The ligand transfer F* + B(NMe2)3 → NMe2* + BF(NMe2)2, which hands NMe2 to a top Li atom (originally bonded to 5 F) on (100)-oriented LiF surface (1.18 nm² cell) was studied in r2SCAN+rVV10 (remark: the saddle may be that of another motion), where its QTAIM charge of the reacting Li atom in the transition state equals 0.91 e, its QTAIM charge of the reacting F atom in the transition state equals -0.91 e, its QTAIM charge of the reacting B atom in the transition state equals 2.32 e and its QTAIM charge of the reacting N atom in the transition state equals -1.23 e.

A surface Ti atom (bonded to 7 Si, and to Cl of the adsorbate; 0.1 Å above the adsorbate-free surface's top heavy atom) beside reacted AlMeCl2 (inserted into a surface bond) on clean C54-TiSi2(001) slab (coverage 0.64 per nm²) was studied in RPBE ΔSCF on r2SCAN+rVV10 geometries (remark: its lab check passed, but had no case like this; the thin slab distorts; the surface is metastable, as it has a lower form; other products may be lower), where its Ti 2p3/2 core-level shift with respect to the substrate line equals 0.62 eV.

Within rev-vdW-DF2, adsorbed Ni(CO)4 on the Ni-terminated δ-phase Ni2Si(100) slab (lattice parameters b < a < c) with a preadsorbed CO coverage of 3.8 nm⁻² (1.05 nm² cell) (remark: the layer rearranges into a higher form than its reference, and a lower one may exist; it may split as it lands) is found to have a sum of net atomic Bader charges over the adsorbate of -0.33 e, a work-function difference between the surface with and without the adsorbate of 0.13 eV and a wavenumber of the stiffest harmonic adsorbate mode of 2059 cm⁻¹.

the third intermediate in the aqueous cleavage of the Si-Ge bond of SiH3-GeH3 (a cluster model of SiGe) by F⁻ with NH4⁺ (3 further explicit waters, etchant at 1 mol/L, its parts already together, associative path; at this point: with the bond broken and a new group on the center) was studied in B3LYP-D4/C-PCM, where its r(Si–Ge_leaving) equals 4.193 Å.

Within r2SCAN with HSE06 band edges, the Ce_{Si} defect in alpha-silicon nitride (on the 6c site with 4 N neighbours at a mean 1.74 Å, in the growth that favours it most, with chemical potentials relative to the elements of -3.1 eV for Ce and -1.6 eV for Si) (remark: not converged with the cell's size; not checked against measurements) is found to have a defect formation energy at the valence band maximum (q = +2) of 2.02 eV and a defect formation energy at the valence band maximum (q = +1) of 2.83 eV.

Within HSE06-D3(BJ)//r2SCAN+rVV10, the reaction Ga* + Cl* + CH3COOH(g) → Ga(CH3COO)* + HCl(g) at a top Ga atom (originally bonded to 3 N and 2 Cl) on GaN(0001) with three Cl for every four top Ga atoms (1.05 nm² cell) (remark: not checked against measurements; the polar slab has an unscreened field) is found to have an energy of reaction for ligand uptake of -0.73 eV.

gaseous Mo(acac)2 (name: bis(acetylacetonato)molybdenum) was studied in G0W0@ωB97X-D3(BJ)//ωB97X-D3(BJ) (remark: not checked against measurements), where its electron binding energy of occupied level 31, numbered downward from the highest with degenerate levels taken together equals 31.2 eV.

A free-standing 2.84 nm thick (10-10) film of Al3Ni2 (space group P-3m1) (25 atomic layers, both faces Al-terminated, 300 K, current along [0001]) was studied in DFT (r2SCAN) (remark: not checked against measurements), where its ballistic conductance per unit width for a Fermi level shift of -0.2 eV equals 14.2 G₀/nm, its ballistic conductance per unit width for a Fermi level shift of -0.1 eV equals 13.1 G₀/nm, its ballistic conductance per unit width for a Fermi level shift of +0.1 eV equals 12.6 G₀/nm and its ballistic conductance per unit width for a Fermi level shift of +0.2 eV equals 13.6 G₀/nm.

B_{i} diffusion in trimolybdenum silicide (space group Pm-3n) (under 1 bar each of B2H6 and H2, as if the solution stayed dilute and no compound formed) was studied in PBEsol + harmonic transition-state theory on rescaled r2SCAN geometries and vibrations (remark: not checked against measurements), where its log10 permeability in atoms/(m·s) at 100 °C equals -20.5, its log10 permeability in atoms/(m·s) at 400 °C equals 1.0 and its log10 permeability in atoms/(m·s) at 800 °C equals 11.1.

a regular O atom (as a self-trapping site) near the interface of amorphous HfO2 on amorphous SiO2 (4.6 Å into the amorphous HfO2 from interface 2, at a site bonded to 2 Hf) was studied in TASK (remark: one site in one model; the glass itself may hold the carrier; the defect moves or rebonds away from this site; not converged with the cell's size; the same calculation in HSE06 missed its lab check), where its +3/0 trap level above the valence band edge of amorphous HfO2 equals 0.23 eV.

Ni(CH3N(CH3)CH2CHN(CH3)CH3)Cl2 adsorbed on Al-terminated NiAl(100) was studied in r2SCAN+rVV10//rev-vdW-DF2 (remark: the same calculation in rev-vdW-DF2 missed its lab check; some starts fell apart, so it may be short-lived), where its E_f [Ni(s)/CH4(g)/NH3(g)/HCl(g)/H2(g) references] equals 0.44 eV.

An O atom (bonded to 4 In; 3.43 Å from the defect) at interstitial H (charge +1; as a hydroxyl; nearest metals Zn at 2.4 Å, Ga at 2.4 Å, In at 2.6 Å, In at 2.6 Å and In at 2.7 Å) in amorphous In-Ga-Zn-O (In:Ga:Zn = 1:2:1) was studied in DFT (r2SCAN) (remark: not checked against measurements; a learned potential made the glass; without the cell's charged background, about 0.2 eV higher per unit of positive charge; with the core hole its sign may differ), where its ΔEB(O 1s, initial state) with respect to the pristine-film O average equals 0.23 eV and its initial-state chemical shift of the O 1s XPS binding energy from the same atom's defect-free value equals 0.22 eV.

Within RPBE, an ordered alloy with Mn on 1 of 8 In sites in indium phosphide (space group F-43m) (neutral In7MnP8 cell of symmetry F-43m, in tension along [111], other stresses relaxed) is found to have a true stress at 1% elongation of 0.83 GPa, a true stress at 2.5% elongation of 2.10 GPa, a true stress at 5% elongation of 4.10 GPa, a true stress at 7.5% elongation of 5.97 GPa, a true stress at 10% elongation of 7.62 GPa and a true stress at 12.5% elongation of 8.91 GPa.

Sc-substituted m-phase Hf0.25Zr0.75O2 (P21/c) with a Sc cation fraction of 12.5% and a compensating O-vacancy fraction of 3.12% (stress-free, one quasi-random Zr21Hf7Sc4O62 cell) was studied in hybrid DFT (HSE06) (remark: not checked against measurements), where its shortest pseudocubic lattice parameter equals 5.158 Å, its pseudocubic lattice parameter bpc, with apc ≤ bpc ≤ cpc equals 5.174 Å and its longest cell edge in the pseudocubic setting equals 5.309 Å.

Within ωB97M-V/SMD//B3LYP-D4 with no outer waters, [Sn(C3H2O4)(OH)]⁻ dissolved in water (distorted trigonal pyramidal, singlet, ligand bound by 2 carboxyl O; ligand, in any protonation state: malonate) is found to have an E_HOMO of -9.165 eV, a lowest unoccupied MO energy (orbital may be spatially diffuse) of 0.847 eV, a solvation free energy (continuum model) of -262.7 kJ/mol and a μ about the COM of 11.85 D.

Within r2SCAN+rVV10, polar orthorhombic ZrO2 (space group 29) with cation-site Sc at 12.5% and compensating O vacancies on 3.12% of the O sublattice ((001) film at 0% biaxial strain, one quasi-random Zr28Sc4O62 cell, single domain, axis 1 the long one and 3 along the polarization as counted from fluorite) (remark: not checked against measurements; functionals disagree widely) is found to have a piezoelectric modulus e33 of -0.34 C/m².